DFT results

Calculations on V3WSe8 (Cm) (at 300 K) with r2SCAN+rVV10 yield a Λ_median of heat-carrying phonons of 86 nm, a median velocity of the phonons responsible for heat conduction of 2.4 km s⁻¹ and a median relaxation time of heat-carrying phonons of 33 ps.